DFT results

DFT-PBEsol run on GaAl3BAs5 in Imm2, (100) facet, 5.8 Å thick finished: specific surface energy = 0.8 J/m²
HSE12 run on magnesium tin nitride, (100)-cut slab, ~9 Å slab cut parallel to {10-10} of the hexagonal parent structure, with Pb occupying the outermost Sn sites finished: VBM depth below vacuum = 5.3 eV
DFT (r2SCAN) run on InAl3P3Sb in R3m, neutral vacancy on the indium sublattice, calculated in a cell of 32 atoms finished: maximum site-projected spin moment = 0.376 μ_B
PBEsol+DMFT run on epsilon-indium monoselenide, substitutional chromium on the selenium site (site 1 of 2), 1-in-16 replacement finished: largest paramagnetic-state d-shell local moment at long times = 4.608 μ_B, maximum equal-time d-shell moment = 4.655 μ_B
r2SCAN+rVV10 run on RbTe in P-62m, substitutional phosphorus on the tellurium site (site 2 of 2), 1-in-18 replacement (remark: doubtful: the cells may differ in a second way, such as a distortion that only some of them made, so their differences needn't come from the stated change) finished: substitution energy E_sub = 2.1 eV
DFT-PBEsol run on Sr2NbSbO7 in Cm (remark: doubtful) finished: harmonic average of the effective mass of holes over crystal directions = 1.573 mₑ
hybrid DFT (HSE06) run on LiSnS2 in R-3m, (10-10) facet, 5.4 Å thick finished: electronic density of states near the Fermi level (within about 0.2 eV) = 0.091 states/eV per atom
r2SCAN+D3(BJ)-ATM run on CsVI3 in P6_3/mmc (remark: not the ground state) finished: maximum site-projected spin moment = 2.787 μ_B; vs experiment: ordered moment = 1.6 μB (CsNiCl3 type, for V, extrapolated to 0 K)
TM run on Cs3TaO4 in I-42m finished: harmonic average of the effective mass of holes over crystal directions = 2.845 mₑ
DFT-PBEsol run on LuWO4Cl in P-1, neutral O vacancy (site 1 of 4), 28-atom cell, from the pure elements finished: formation enthalpy = 5.7 eV
DFT (r2SCAN) run on TaRuCo2 in I4/mmm finished: a-axis length = 3.701 Å, cell length c = 7.415 Å
hybrid DFT (HSE06) run on KAlS2 in C2/c, neutral vacancy on the sulfur sublattice, calculated in a cell of 32 atoms finished: calculated largest energy gap near the Fermi level = 3.275 eV, calculated highest occupied to lowest unoccupied eigenvalue gap = 3.275 eV
hybrid DFT (HSE06) run on KBaVF6 in P3m1, neutral interstitial copper atom, pure-element reservoirs, 27-atom supercell (remark: doubtful: it includes the strain energy of another functional's geometry) finished: formation enthalpy = 3.5 eV
r2SCAN+SOC run on RuIr3O8 in R-3, neutral O vacancy (next to 2 Ir and 1 Ru), 24-atom cell (remark: doubtful: the average over energy may be far from the value at the Fermi level itself, and can even change the other way) finished: electronic density of states near the Fermi level (within about 0.4 eV) = 0.590 states/eV per atom
DFT (LDA) run on BiGaO3 in Pmc2_1, (010) facet, 17.6 Å thick finished: VBM depth below vacuum = 5.8 eV
r2SCAN+D3(BJ) run on Ga2Te5 in Cmc21, sheet, 2 layers (remark: doubtful) finished: electron affinity χ = 4.0 eV
DFT-PBEsol run on Sc4Pt2CuZn in R-3m (remark: without LO-TO splitting) finished: highest-frequency Γ mode without LO–TO splitting = 247 1/cm
DFT-PBEsol run on In6WO12 in R-3, substitutional nitrogen on the oxygen site (4-fold site), x_N = 4.17% finished: M_tot per cell = 0.999 μ_B, maximum site-projected spin moment = 0.484 μ_B
DFT (r2SCAN) run on Ta3Mo5 in I4mm, (100) facet, 9.0 Å thick finished: specific surface energy = 3.0 J/m²
SCAN run on perovskite lanthanum indate (remark: doubtful: it includes the strain energy of another functional's geometry) finished: heat of formation = -2.9 eV atom⁻¹
optPBE-vdW run on Ba4SbI5 in C2/m, (100) facet, 10.1 Å thick finished: VBM depth below vacuum = 4.3 eV
DFT-PBEsol run on DyAlO3 in Pnma finished: maximum site-projected spin moment = 4.837 μ_B; vs experiment: ordered moment = 9.2 μB (orthorhombic perovskite, for Dy)
hybrid DFT (HSE06) run on V2WSiGe5 in P1 finished: calculated energy gap = 0.0 eV
SG4 run on C14 Laves phase Na2Ba, neutral interstitial nitrogen atom, calculated in a cell of 36 atoms finished: electronic density of states near the Fermi level (within about 0.4 eV) = 0.819 states/eV per atom
r2SCAN+SOC run on Sr2Pd3AsP2 in Immm, neutral Sr vacancy (next to 4 As, 2 P and 8 Pd), 32-atom cell, from the pure elements (remark: doubtful: it includes the strain energy of another functional's geometry) finished: formation enthalpy = 4.1 eV
HISS run on Hf4TiSSe9, neutral titanium antisite on the hafnium site (site 2 of 4) in a sheet, calculated in a cell of 30 atoms finished: VBM depth below vacuum = 6.5 eV
r2SCAN+D3(BJ) run on MgB2F8 in C2/m, neutral B vacancy, 33-atom cell finished: M_tot per cell = 1 μ_B, maximum site-projected spin moment = 0.501 μ_B
HSEsol run on SrH2S2 in P-3m1, freestanding sheet, 1 layer thick finished: calculated energy gap = 4.9 eV
hybrid DFT (HSE06) run on HfZr6N7 in I4/mmm, C substituting for N (site 1 of 4), 7.14% C finished: electronic density of states near the Fermi level (within about 0.4 eV) = 0.264 states/eV per atom
DFT-PBEsol run on PtNi6Zn2 in C2/m, (100) facet, 3.8 Å thick finished: total magnetic moment per atom = 0.4 μB per atom
r2SCAN+SOC run on Ca4SnP in P4/mmm finished: electronic density of states near the Fermi level (within about 0.2 eV) = 0.390 states/eV per atom
hybrid DFT (HSE06) run on Ti2Co2Cu in P4/mbm, (100) facet, 10.0 Å thick (remark: doubtful: it includes the strain energy of another functional's geometry) finished: specific surface energy = 2.4 J/m²